First-principles data

[HSE06] Tm2MgCS2 (space group P-3m1) (remark: 4f levels left out): calculated band gap = 1.16 eV
[HSE06] TiSb2O6(OH)2 (space group C2/m): calculated band gap = 2.42 eV
[r2SCAN] Nb4Mo7Au6Si20 (space group I4/mmm): calculated band gap = 0.00 eV
[DD-RSH-CAM with spin-orbit coupling] gallium(III) sulfide (Ga2S3) (space group I-42d): calculated band gap = 3.23 eV; vs measured: Ga2S3 (Cc): band gap 3.2 eV
[HSE06+D3] ordered Mg0.8Cd0.2Te (space group Cm): calculated band gap = 3.07 eV
[r2SCAN] TiO2 (space group Pbcn): calculated band gap = 2.69 eV; vs measured: TiO2 (anatase, I41/amd): band gap 3.2 eV (bulk)
[r2SCAN] TiAlSn (space group P4/nmm): calculated band gap = 0.00 eV
[G0W0 with spin-orbit coupling] Zn4Be3H4Te5 (space group P1): calculated band gap = 2.96 eV
[HSE06] RbTi2(PO4)3 (space group P213): calculated band gap = 4.50 eV
[HSEsol] MgTa2N4 (space group Fd-3m): calculated band gap = 1.20 eV
[r2SCAN] Sr2BiAlO6 (space group Fm-3m): calculated band gap = 0.92 eV
[r2SCAN] ordered In0.5Ga0.5F2 (space group Pnma): calculated band gap = 3.01 eV
[r2SCANh] NiScGa15Sn7O40 (space group Pm): calculated band gap = 2.58 eV
[r2SCAN] CsLu3Zr2N6 (space group P-3m1): calculated band gap = 0.86 eV
[HSE06] beta-HfB2O5: calculated band gap = 6.29 eV
[G0W0 with spin-orbit coupling] wakefieldite (yttrium orthovanadate): calculated band gap = 5.20 eV; vs measured: band gap 3.5 eV
[DD-RSH-CAM with spin-orbit coupling] Cs2Cd3S4 (space group Ibam): calculated band gap = 3.89 eV
[HSE06] KAg3Zn2Cl8 (space group P21/m): calculated band gap = 3.89 eV
[HSE06] Bi2HgO4 (space group P21/c): calculated band gap = 2.88 eV
[HSE06] Sr2MgSe2F2 (space group I4/mmm): calculated band gap = 3.47 eV
[r2SCAN] YZn3 (space group Pnma): calculated band gap = 0.00 eV
[HSE06] Mn5Ta4O15 (space group P3c1): calculated band gap = 3.86 eV
[r2SCAN] YBiO4 (space group P2/c): calculated band gap = 1.18 eV
[HSE06] ZnBe2F6 (space group C2/c): calculated band gap = 8.42 eV